crystal & symmetry & case & functional & remark & highest-frequency Γ mode without LO–TO splitting [cm^-1] \\
\hline
trigonal ordered Cs$_{0.5}$K$_{0.5}$Br & P-3m1 & +1.5% (0001) biaxial strain, out-of-plane dimension fixed & PBEsol & without LO-TO splitting & 118 \\
trigonal K$_{3}$ClI$_{2}$ & P-3m1 & (11-20) plane strained biaxially by +2.4% & PBEsol & without LO-TO splitting & 148 \\